Crystal, Space group, Case, experiment, Theory, Remark, Result
WVS2Se2, P3m1, "N substituting for S (next to 3 W), 1 in 8", -, PET-OMat-S (machine-learned potential), doubtful: it includes the strain energy of another functional's geometry, substitution energy 1.74 eV
AlB7N8, Cm, "neutral Li at an interstitial site (Li_i), 48-site supercell", -, MS2, -, computed widest gap near the Fermi level 3.817 eV; computed gap between filled and empty levels 0.000 eV
ordered Mg0.5Zn0.5Se, R-3m, "neutral Zn monovacancy (VZn), 28-site supercell", -, GGA-PBE, -, net spin moment of the cell 0.008 μB; largest spin moment on one atom 0.000 μB
CSi5N8, I-4, "neutral Si on the C site (SiC), 56-atom cell, chemical potentials of the pure elements", -, GGA-PBE, doubtful: it includes the strain energy of another functional's geometry, formation energy -4.60 eV
Sn2GePb, C2, -, -, GGA-PBE, -, lattice constant a 6.504 Å; lattice constant b 6.491 Å; lattice constant c 6.634 Å; density 6.133 g/cm³; mean distance to the nearest neighbour 2.791 Å; mean distance from Pb to its 4 nearest neighbours 2.926 Å
(110) GaP surface, -, 9.7 Å thick layer, bulk GaP (F-43m): smallest direct gap = 2.76 eV (300 K), HSE06@PBE, -, computed smallest direct gap 2.406 eV
ordered SnS0.5Se1.5, P3m1, -, -, PBE+D3(BJ), -, lattice constant a 3.801 Å; lattice constant c 11.90 Å
Ni2ZnGe, Fm-3m, "neutral Ni-on-Zn antisite, 32-atom cell, from the pure elements", -, DFT-LDA, doubtful: it includes the strain energy of another functional's geometry, formation energy 0.11 eV
In3Ga2P4As, R3m, "(11-20) surface, 6.2 Å film", -, GGA-PBEsol, -, ionization potential 5.15 eV
B3PN2, Cmc2_1, -, -, GGA-PBE, -, formation energy -0.52 eV/atom
LiAlSiGeO6, C2, -, -, PBE+D3(BJ), -, electron effective mass 0.47 m_e
(11-20) ordered Mg0.5Zn0.5O surface, R-3m, 4.6 Å thick layer, -, GGA-PBE, -, electron affinity 4.09 eV